DFT results

Compound; Symmetry; Functional; net spin moment [μB/atom]
BaMn2OTe2; Imm2; r2SCAN+rVV10; 0.00